DFT results

formula	symmetry	system	method	remark	result	experiment
tetragonal Ru2Ge3	P-4c2, #116	at 6 GPa	OFR2	-	theoretical minimum direct band gap 0.392 eV	Ru2Ge3 (tetragonal (high-temperature), P-4c2) at ambient pressure: band gap = 0.34 eV (high-temperature phase, from resistivity, resistivity vs temperature)
rhombohedral In6AlP4As3	R3m, #160	-	DSH+SOC	-	theoretical minimum direct band gap 1.100 eV	-
Mg5Se2STe2	Cm	-	DFT-PBEsol	-	volume 28.0 Å³/atom	-
rhombohedral KIrSe2	R3m, #160	-	DFT-r2SCAN	-	volume 23.1 Å³/atom	-
monoclinic K3YLu2Te6	C2/m, #12	-	DFT-r2SCAN	doubtful	m_e* 0.48 m_e	-
SrAlF6	Fm-3m	-	SevenNet-l3i5 (machine-learned potential)	-	lowest zone-center optical phonon frequency (negative if imaginary) -55.61 cm⁻¹	-
tetragonal Hf2TaAu	P4/mmm, #123	-	optPBE-vdW	-	E_f -0.26 eV atom⁻¹	-
tetragonal Co3Ga2Al	P4/mmm, #123	-	BEEF-vdW	-	E_f -0.37 eV atom⁻¹	-
monoclinic LaYBi2	C2/m, #12	-	DFT-r2SCAN	-	a-axis length 7.961 angstrom; b lattice parameter 4.596 angstrom; lattice constant c 7.939 angstrom; crystallographic density D_x 7.833 g/cm³; mean nearest-neighbor separation 3.220 angstrom; average distance from La to its 6 nearest neighbors 3.302 angstrom	-
trigonal KScSe2	P-3m1, #164	-	rev-vdW-DF2	-	volume 26.3 Å³/atom	-
monoclinic MnPtNi4	P2/m, #10	-	DFT (LDA)	-	magnetic moment 0.97 μB per atom	-
La2PtCuZn4	Amm2	-	DFT-PBEsol	-	volume 18.8 Å³/atom	-